Computed values

Task: estimate the DFT (PBE) result for Na4Li2MnCl8 (space group I4/mmm) (remark: doubtful: the cell and its end members may not have kept one structure).
Answer: enthalpy of mixing ΔH_mix from the Fm-3m end members Na₆MnCl₈ and Li₆MnCl₈ 22.00 meV/atom